- willemite-II Si3N4 [I-43d]: PBEsol (remark: doubtful: it includes the strain energy of another functional's geometry) relative total energy (P31c phase taken as zero) 83.89 meV per atom